PBEsol+D3(BJ)+U gives Be₃ZnSSe₃ [R3m] a hole mass (harmonic mean over directions) of 0.389 m_e.

r2SCAN predicts that zinc metasilicate [R3c] has a hole mass (harmonic mean over directions) of 1.984 m_e.

PBE gives LiAgTaNbO₆ [C2] a hole mass (harmonic mean over directions) of 2.434 m_e.

PBE+D3(BJ) gives Li₃Ga₂AlO₆ [C2/m] a hole mass (harmonic mean over directions) of 1.565 m_e.

PBEsol predicts that ordered CuIn₀.₅Al₀.₅O₂ [C2/m] (remark: doubtful) has a hole mass (harmonic mean over directions) of 2.954 m_e.

TPSS gives ordered In₀.₅GaAl₀.₅O₃ [R3] a hole mass (harmonic mean over directions) of 2.485 m_e.

PBE+D3(BJ) gives Mg₆S₄TeSe [P3] (remark: doubtful) a hole mass (harmonic mean over directions) of 0.677 m_e.

PBE gives MgGeTiSnO6 [R3] (remark: doubtful) a hole mass (harmonic mean over directions) of 2.292 m_e.

GLLB-SC predicts that ordered Cd₀.₇₅Hg₀.₂₅Cl₁.₂₅Br₀.₇₅ [Cm] (remark: doubtful) has a hole mass (harmonic mean over directions) of 1.496 m_e.

PBE+D3(BJ) predicts that Al2InGa9Se3S9 [P31m] has a hole mass (harmonic mean over directions) of 0.404 m_e and an energy of mixing from InGa3SeS3 and AlGa3SeS3 in the P3m1 structure of -8.021 meV/atom.

PBE predicts that HfSiC₂ [R3m] (remark: doubtful) has a hole mass (harmonic mean over directions) of 1.145 m_e.

LAK gives ordered Rb₀.₅Na₀.₅F [P4/mmm] (remark: doubtful) a hole mass (harmonic mean over directions) of 1.986 m_e.

PBE predicts that SnGeSiN₄ [P2₁/m] has a hole mass (harmonic mean over directions) of 1.493 m_e.

PBE gives Li2HfWO6 [R3] a hole mass (harmonic mean over directions) of 2.352 m_e.

PBE gives SrCaPCl [P4/mmm] (remark: doubtful: the gap is so narrow that the bands may be inverted) a hole mass (harmonic mean over directions) of 0.168 m_e.

r2SCAN gives ordered Cd₀.₂₅Zn₀.₇₅S₀.₇₅Se₀.₂₅ [R3m] a hole mass (harmonic mean over directions) of 0.409 m_e.

PBEsol predicts that ScIn₃O₆ [R3] (remark: doubtful) has a hole mass (harmonic mean over directions) of 2.016 m_e.

PBE gives Mg6Sb3As [Cm] (remark: doubtful: the gap is so narrow that the bands may be inverted) a hole mass (harmonic mean over directions) of 0.142 m_e.

GLLB-SC predicts that Cd₆SeSTe₄ [P3] has a hole mass (harmonic mean over directions) of 0.243 m_e.

r2SCAN gives a nanosheet of beta-hafnium nitride iodide (1 ML) a hole mass (harmonic mean over directions) of 0.438 m_e.

PBEsol gives ordered LiAl₀.₇₅Ga₀.₂₅C [P-43m] a hole mass (harmonic mean over directions) of 0.489 m_e, a shear modulus (Hill average) of 134.9 GPa, a Young's modulus (Hill average) of 302.1 GPa, a highest zone-centre vibration of the computed cell of 668.1 cm⁻¹, an energy of mixing from LiGaC and LiAlC in the F-43m structure of 0.973 meV/atom and a Poisson's ratio (Hill average) of 0.120.

AM05 predicts that Cs4IBr3 [Im-3m] has a hole mass (harmonic mean over directions) of 0.985 m_e, a shear modulus (Hill average) of 8.19 GPa, a Young's modulus (Hill average) of 20.42 GPa, a highest zone-centre vibration of the computed cell of 80.17 cm⁻¹, an energy of mixing from CsBr and CsI in the Pm-3m structure of 12.67 meV/atom and a Poisson's ratio (Hill average) of 0.247.

r2SCAN+D4 predicts that a sheet of BiSbTe3 [R3m] (2 layers) has a hole mass (harmonic mean over directions) of 0.728 m_e.

LDA predicts that GeSb2Se4 [R3m] (remark: doubtful: the gap is so narrow that the bands may be inverted) has a hole mass (harmonic mean over directions) of 0.125 m_e.

PBE gives ordered ZnGeAs₁.₅P₀.₅ [C2] (remark: doubtful: the gap is so narrow that the bands may be inverted) a hole mass (harmonic mean over directions) of 0.057 m_e.

PBE+D3 gives a nanosheet of ordered Sb₂Se₁.₅Te₁.₅ [C2/m] (1 ML) a hole mass (harmonic mean over directions) of 1.023 m_e.

r2SCAN predicts that HfSnSiGeO₈ [Cm] (remark: doubtful) has a hole mass (harmonic mean over directions) of 6.830 m_e.

r2SCAN predicts that ordered PbHf₀.₅Zr₀.₅O₃ [Imm2] has a hole mass (harmonic mean over directions) of 0.602 m_e.

PBE+D3(BJ) gives a sheet of Sn2S3Se [Cm] (2 layers) a hole mass (harmonic mean over directions) of 0.453 m_e.

AM05 gives ordered In₀.₂Ga₀.₄Al₀.₄Sb₀.₂As₀.₈ [Cm] (remark: doubtful: the gap is so narrow that the bands may be inverted) a hole mass (harmonic mean over directions) of 0.068 m_e.

PBEsol predicts that potassium metasilicate [Cmcm] (remark: doubtful) has a hole mass (harmonic mean over directions) of 1.580 m_e.

r2SCAN+D3(BJ) gives a nanosheet of alpha-arsenic tritelluride [C2/m] (1 ML) a hole mass (harmonic mean over directions) of 0.242 m_e.